Calculated properties

formula	symmetry	method	remark	result
BaVN2	P4/nmm, No. 129	MS1	-	calculated bandgap 0.00 eV
MgPt2In	P4/mmm	DFT-PBEsol	-	formation energy per atom -0.67 eV/atom
Sr3Sc4O9	R3, No. 146	rigid-ion Morse (force field)	doubtful; without LO-TO splitting	highest Γ-point phonon frequency 811 1/cm
Cd3Be3Se4Te2	P3m1, No. 156	PET-MAD-S 1.6 (machine-learned potential)	without LO-TO splitting	highest Γ-point phonon frequency 547 1/cm